formula & system & theory & remark & E$_{ad}$ (negative values indicate attraction to the surface) [eV] \\
\hline
SiCl$_{4}$/a-HfO$_{2}$ (6.7 F nm⁻²) & not dissociated, surface concentration 0.84E14 cm-2 & RPA+rSE@PBEsol//r²SCAN+rVV10 & not checked against measurements; one small patch, and a learned potential made the glass; the surface is metastable, as it has a lower form; at best metastable, as a reacted form is lower in r2SCAN+rVV10 & -0.75 \\